Computed values

With HSE06, we obtain for a neutral lanthanum vacancy (V_La) in La2WO6 in P2_1/c, #14 (supercell size: 36 atoms) (remark: doubtful: two programs disagree under PBEsol) a net spin moment of the cell of 1 μB.

Calculations on a neutral arsenic vacancy (V_As) in Al3AsSb2 in I-4m2, #119 (supercell size: 54 atoms) with r²SCAN (remark: doubtful) yield a net spin moment of the cell of 0.500 μB and a largest spin moment on one atom of 0.039 μB.